Calculated properties

Compound & Symmetry & System & Method & Remark & Result \\
\hline
Ta3Nb4C2N5 & #156 & - & r2SCAN & - & N(E) within ~0.4 eV of E_F 0.362 states/eV per atom \\
Mo2Zn9Al3 & #164 & V_Zn (q = 0) center (next to 2 Mo and 8 Zn), 42-atom cell & HSE06 & - & N(E) within ~0.4 eV of E_F 0.182 states/eV per atom \\
Zr3NbC4 & #65 & B_C center (next to 2 Nb and 4 Zr), 4.17% B & optB88-vdW & - & N(E) within ~0.4 eV of E_F 0.237 states/eV per atom \\
IrCuAl2 & #67 & - & LDA & - & N(E) within ~0.4 eV of E_F 0.090 states/eV per atom \\
vanadium aluminium carbide MAX phase & #194 & Mg_V center, 1 in 16 & r2SCAN+rVV10 & - & N(E) within ~0.4 eV of E_F 0.502 states/eV per atom \\
TaV2Si6 & #21 & v_Ta (q = 0) center, 36-atom cell & r2SCAN & - & N(E) within ~0.4 eV of E_F 0.365 states/eV per atom \\
SnPt3SSe7 & #156 & - & OFR2 & - & N(E) within ~0.4 eV of E_F 0.148 states/eV per atom \\
SrLaNiO4 & #63 & Y_La center, 1 in 4 & HISS & doubtful: the cell isn't fully relaxed & N(E) within ~0.4 eV of E_F 0.000 states/eV per atom; total spin magnetic moment of the cell 4 μ_B; maximum local spin moment 1.678 μ_B \\
HfAsP & #129 & - & SCAN+rVV10 & - & N(E) within ~0.4 eV of E_F 0.306 states/eV per atom \\
Ge3Sn5 & Fmm2 & - & LAK & - & N(E) within ~0.4 eV of E_F 0.051 states/eV per atom \\
LaScSn6 & #123 & Sc_Sn (q = 0) center (next to 4 Sc and 8 Sn), 32-atom cell & r2SCAN & - & N(E) within ~0.4 eV of E_F 0.542 states/eV per atom \\
Ta4V3C7 & #166 & P_C center (site 4 of 4), 4.76% P & rev-vdW-DF2 & - & N(E) within ~0.4 eV of E_F 0.468 states/eV per atom \\
Cr6AlP & #200 & Cl_P center, 1 in 4 & r2SCAN & - & N(E) within ~0.4 eV of E_F 0.737 states/eV per atom \\
Y4CNO2 & #139 & N_C (q = 0) center, 32-atom cell & PBEsol & - & N(E) within ~0.4 eV of E_F 0.214 states/eV per atom \\
Hf2VPd2Ni2As4 & #6 & - & vdW-DF2 & - & N(E) within ~0.4 eV of E_F 0.436 states/eV per atom; spin polarization around the Fermi energy 24.03 %; maximum local spin moment 1.110 μ_B \\
TaNb2MoC2 & #156 & B_C center (next to 6 Nb), 1 in 8 & r2SCAN+SOC & - & N(E) within ~0.4 eV of E_F 0.346 states/eV per atom \\
MgPtIn4 & I4/mcm & Ni substituting for Pt, 1 in 4 & AM05 & - & N(E) within ~0.4 eV of E_F 0.389 states/eV per atom \\
Y2Pt3NiGe4 & C222 & Ga substituting for Ge (site 2 of 3), 1 in 12 & HSE06 & - & N(E) within ~0.4 eV of E_F 0.377 states/eV per atom \\
Pu2Pt2In & #127 & Cd_In center, 1 in 6 & MS-PBEl & not the ground state & N(E) within ~0.4 eV of E_F 2.620 states/eV per atom; spin polarization around the Fermi energy 79.37 %; total spin magnetic moment of the cell 62.39 μ_B; maximum local spin moment 5.071 μ_B \\
Li2ScMnS4 & #10 & Cu_i (q = 0) center, 32-atom cell & r2SCAN & - & N(E) within ~0.4 eV of E_F 0.200 states/eV per atom; spin polarization around the Fermi energy 99.26 %; total spin magnetic moment of the cell 17 μ_B; maximum local spin moment 4.165 μ_B \\
MgZr3Ir2NiAlGa & #6 & - & TM & - & N(E) within ~0.4 eV of E_F 0.598 states/eV per atom \\
Zr3MoRu2Si3 & #8 & V_Si (q = 0) center (next to 1 Mo, 2 Ru and 6 Zr), 27-atom cell & PBEsol & - & N(E) within ~0.4 eV of E_F 0.564 states/eV per atom \\
Ti3TaGa2N2 & P3m1 & Sn substituting for Ti (site 2 of 3), 1 in 12 & r2SCAN & - & N(E) within ~0.4 eV of E_F 0.424 states/eV per atom \\
SrAg2GeSi & I4mm & As substituting for Si, 1 in 5 & PBEsol & - & N(E) within ~0.4 eV of E_F 0.291 states/eV per atom \\